Within r2SCAN+U, ilmenite-type NiMnO3 (space group R-3) is found to have an elongation of the equilibrium shape of 1, a flatness of the equilibrium shape of 1.54, a share of the equilibrium shape on its main form of face of 45 %, a mean surface energy of the equilibrium shape of 1.41 J/m², a formation energy of a 5 nm particle of -1.544 eV per atom and a sphericity of the equilibrium shape of 0.90. Within r2SCAN+rVV10, GaPtMg2 (space group P6_3/mmc) is found to have an elongation of the equilibrium shape of 1, a flatness of the equilibrium shape of 1.24, a share of the equilibrium shape on its main form of face of 23 %, a mean surface energy of the equilibrium shape of 1.305 J/m², a formation energy of a 5 nm particle of -0.505 eV per atom and a sphericity of the equilibrium shape of 0.96. Within r2SCAN+rVV10, Au2PtLa (space group C2/c) is found to have an elongation of the equilibrium shape of 1.13, a flatness of the equilibrium shape of 1.05, a share of the equilibrium shape on its main form of face of 16 %, a mean surface energy of the equilibrium shape of 1.29 J/m², a formation energy of a 5 nm particle of -0.610 eV per atom and a sphericity of the equilibrium shape of 0.96. Within r2SCAN+rVV10, KBS2 (space group R-3c) is found to have an elongation of the equilibrium shape of 1, a flatness of the equilibrium shape of 1.43, a share of the equilibrium shape on its main form of face of 52 %, a mean surface energy of the equilibrium shape of 0.315 J/m², a formation energy of a 5 nm particle of -0.953 eV per atom and a sphericity of the equilibrium shape of 0.91. GaCo4Ti3 (space group R-3m) was studied in r2SCAN, where its elongation of the equilibrium shape equals 1, its flatness of the equilibrium shape equals 1.02, its mean surface energy of the equilibrium shape equals 2.46 J/m², its formation energy of a 5 nm particle equals -0.214 eV per atom and its sphericity of the equilibrium shape equals 0.95. Within r2SCAN+rVV10, AlSe (space group P6_3/mmc) is found to have an elongation of the equilibrium shape of 1, a flatness of the equilibrium shape of 5.52, a share of the equilibrium shape on its main form of face of 75 %, a mean surface energy of the equilibrium shape of 0.28 J/m², a formation energy of a 5 nm particle of -0.731 eV per atom and a sphericity of the equilibrium shape of 0.59. ordered Hf0.5Zr0.5O2 (space group P-1) was studied in r2SCAN, where its elongation of the equilibrium shape equals 1.06, its flatness of the equilibrium shape equals 1.12, its share of the equilibrium shape on its main form of face equals 26 %, its mean surface energy of the equilibrium shape equals 1.332 J/m², its formation energy of a 5 nm particle equals -3.640 eV per atom and its sphericity of the equilibrium shape equals 0.88. Within r2SCAN, Os2PbO6 (space group P-31m) is found to have an elongation of the equilibrium shape of 1, a flatness of the equilibrium shape of 2.21, a mean surface energy of the equilibrium shape of 0.66 J/m², a formation energy of a 5 nm particle of -1.082 eV per atom, a sphericity of the equilibrium shape of 0.84 and a share of the equilibrium shape on {0001} of 35.2 %. Al2MgSiN4 (space group I-42m) was studied in r2SCAN, where its elongation of the equilibrium shape equals 1, its flatness of the equilibrium shape equals 1.01, its share of the equilibrium shape on its main form of face equals 63 %, its mean surface energy of the equilibrium shape equals 2.40 J/m², its formation energy of a 5 nm particle equals -1.249 eV per atom and its sphericity of the equilibrium shape equals 0.90. Within r2SCAN, AlW2B2 (space group P4/mbm) is found to have an elongation of the equilibrium shape of 1.18, a flatness of the equilibrium shape of 1, a share of the equilibrium shape on its main form of face of 48 %, a mean surface energy of the equilibrium shape of 2.682 J/m², a formation energy of a 5 nm particle of -0.112 eV per atom and a sphericity of the equilibrium shape of 0.94. Within r2SCAN, Cr4GaAgS8 (space group F-43m) (remark: with most of the surface rearranged) is found to have an elongation of the equilibrium shape of 1, a flatness of the equilibrium shape of 1, a mean surface energy of the equilibrium shape of 0.70 J/m², a formation energy of a 5 nm particle of -0.853 eV per atom and a sphericity of the equilibrium shape of 0.937. Within r2SCAN+rVV10, chalcopyrite In0.5Ga0.5Sb is found to have an elongation of the equilibrium shape of 1, a flatness of the equilibrium shape of 1.019, a share of the equilibrium shape on its main form of face of 52 %, a mean surface energy of the equilibrium shape of 0.62 J/m², a formation energy of a 5 nm particle of -0.042 eV per atom and a sphericity of the equilibrium shape of 0.94. ZrSc8N6 (space group R-3) was studied in r2SCAN, where its elongation of the equilibrium shape equals 1 and its flatness of the equilibrium shape equals 1.12. Within r2SCAN, Y3Ge5 (space group Fdd2) (remark: with most of the surface rearranged) is found to have an elongation of the equilibrium shape of 1.03, a flatness of the equilibrium shape of 1.02, a share of the equilibrium shape on its main form of face of 28 %, a mean surface energy of the equilibrium shape of 0.877 J/m², a formation energy of a 5 nm particle of -0.624 eV per atom and a sphericity of the equilibrium shape of 0.94. HgCd3S4 (space group P-43m) was studied in r2SCAN+rVV10, where its elongation of the equilibrium shape equals 1, its flatness of the equilibrium shape equals 1, its share of the equilibrium shape on its main form of face equals 70.8 %, its mean surface energy of the equilibrium shape equals 0.53 J/m², its formation energy of a 5 nm particle equals -0.534 eV per atom and its sphericity of the equilibrium shape equals 0.94. Al2Hf3 (space group P4_2/mnm) was studied in r2SCAN, where its elongation of the equilibrium shape equals 1, its flatness of the equilibrium shape equals 1.02, its share of the equilibrium shape on its main form of face equals 26 %, its mean surface energy of the equilibrium shape equals 1.99 J/m², its formation energy of a 5 nm particle equals -0.081 eV per atom and its sphericity of the equilibrium shape equals 0.98. Within r2SCAN, NiOsO4 (space group Cmmm) (remark: with most of the surface rearranged) is found to have an elongation of the equilibrium shape of 1.3, a flatness of the equilibrium shape of 1.21, a share of the equilibrium shape on its main form of face of 51 %, a mean surface energy of the equilibrium shape of 0.915 J/m², a formation energy of a 5 nm particle of -1.089 eV per atom and a sphericity of the equilibrium shape of 0.88. VInO2 (space group C2/m) was studied in r2SCAN, where its elongation of the equilibrium shape equals 1.13, its flatness of the equilibrium shape equals 1.53, its share of the equilibrium shape on its main form of face equals 27 %, its mean surface energy of the equilibrium shape equals 0.66 J/m², its formation energy of a 5 nm particle equals -1.923 eV per atom and its sphericity of the equilibrium shape equals 0.89. Within r2SCAN, NiMo3B3 (space group Cmcm) is found to have an elongation of the equilibrium shape of 1.01, a flatness of the equilibrium shape of 1.03, a share of the equilibrium shape on its main form of face of 24 %, a mean surface energy of the equilibrium shape of 3.163 J/m², a formation energy of a 5 nm particle of -0.257 eV per atom and a sphericity of the equilibrium shape of 0.95. Ni9O10 (space group P-1) was studied in r2SCAN, where its elongation of the equilibrium shape equals 1.02, its flatness of the equilibrium shape equals 1.094, its share of the equilibrium shape on its main form of face equals 35 %, its mean surface energy of the equilibrium shape equals 1.09 J/m², its formation energy of a 5 nm particle equals -1.034 eV per atom and its sphericity of the equilibrium shape equals 0.82. Within r2SCAN+rVV10, Sn2PtLa (space group Immm) is found to have an elongation of the equilibrium shape of 1.17, a flatness of the equilibrium shape of 1.13, a share of the equilibrium shape on its main form of face of 27 %, a mean surface energy of the equilibrium shape of 1.112 J/m², a formation energy of a 5 nm particle of -0.754 eV per atom and a sphericity of the equilibrium shape of 0.94. Within r2SCAN+rVV10, Nb2Fe3Co (space group P63/mmc) is found to have an elongation of the equilibrium shape of 1.02, a flatness of the equilibrium shape of 1, a share of the equilibrium shape on its main form of face of 30 %, a mean surface energy of the equilibrium shape of 2.97 J/m², a formation energy of a 5 nm particle of 0.259 eV per atom and a sphericity of the equilibrium shape of 0.98. Within r2SCAN, ZrGe2 (space group Cmcm) is found to have an elongation of the equilibrium shape of 1.04, a flatness of the equilibrium shape of 1.184, a share of the equilibrium shape on its main form of face of 29 %, a mean surface energy of the equilibrium shape of 1.25 J/m², a formation energy of a 5 nm particle of -0.443 eV per atom and a sphericity of the equilibrium shape of 0.94. Cu4Y4K2Se9 (space group C2/m) was studied in r2SCAN+rVV10, where its elongation of the equilibrium shape equals 1.03, its flatness of the equilibrium shape equals 1.184, its share of the equilibrium shape on its main form of face equals 47 %, its mean surface energy of the equilibrium shape equals 0.57 J/m², its formation energy of a 5 nm particle equals -1.392 eV per atom and its sphericity of the equilibrium shape equals 0.87. Within r2SCAN, Nb3Se4 (space group P6_3/m) is found to have an elongation of the equilibrium shape of 1.27, a flatness of the equilibrium shape of 1, a share of the equilibrium shape on its main form of face of 59 %, a mean surface energy of the equilibrium shape of 0.67 J/m², a formation energy of a 5 nm particle of -0.908 eV per atom and a sphericity of the equilibrium shape of 0.92. ordered In0.5Ga0.5O (space group R-3m) was studied in r2SCAN+rVV10, where its elongation of the equilibrium shape equals 1, its flatness of the equilibrium shape equals 1.62, its share of the equilibrium shape on its main form of face equals 27 %, its mean surface energy of the equilibrium shape equals 1.101 J/m², its formation energy of a 5 nm particle equals -1.587 eV per atom and its sphericity of the equilibrium shape equals 0.89. Within r2SCAN+rVV10, Nb5Te (space group Cmmm) is found to have an elongation of the equilibrium shape of 1.01, a flatness of the equilibrium shape of 1.06, a share of the equilibrium shape on its main form of face of 24 %, a mean surface energy of the equilibrium shape of 1.95 J/m², a formation energy of a 5 nm particle of 0.166 eV per atom and a sphericity of the equilibrium shape of 0.95. AlCo2Sc2 (space group Immm) was studied in r2SCAN, where its elongation of the equilibrium shape equals 1.04, its flatness of the equilibrium shape equals 1.22, its share of the equilibrium shape on its main form of face equals 42 %, its mean surface energy of the equilibrium shape equals 1.70 J/m², its formation energy of a 5 nm particle equals -0.156 eV per atom and its sphericity of the equilibrium shape equals 0.95. CrNi2Se4 (space group Imma) was studied in r2SCAN (remark: with most of the surface rearranged), where its elongation of the equilibrium shape equals 1.2, its flatness of the equilibrium shape equals 1.17, its share of the equilibrium shape on its main form of face equals 42 %, its mean surface energy of the equilibrium shape equals 0.524 J/m², its formation energy of a 5 nm particle equals -0.425 eV per atom and its sphericity of the equilibrium shape equals 0.88. Within r2SCAN+rVV10, SbTeSe4 (space group P2/m) (remark: with most of the surface rearranged) is found to have an elongation of the equilibrium shape of 1.15, a flatness of the equilibrium shape of 1.78, a share of the equilibrium shape on its main form of face of 39 %, a mean surface energy of the equilibrium shape of 0.28 J/m², a formation energy of a 5 nm particle of -0.022 eV per atom and a sphericity of the equilibrium shape of 0.86. ordered HgSe0.5S0.5 (space group P-4m2) was studied in r2SCAN+rVV10, where its elongation of the equilibrium shape equals 1, its flatness of the equilibrium shape equals 1.02, its share of the equilibrium shape on its main form of face equals 43 %, its mean surface energy of the equilibrium shape equals 0.291 J/m², its formation energy of a 5 nm particle equals -0.145 eV per atom and its sphericity of the equilibrium shape equals 0.92. Within r2SCAN+rVV10, Ti8ON3 (space group C2/m) is found to have an elongation of the equilibrium shape of 1.12, a flatness of the equilibrium shape of 1.02, a mean surface energy of the equilibrium shape of 2.31 J/m², a formation energy of a 5 nm particle of -1.390 eV per atom and a sphericity of the equilibrium shape of 0.89.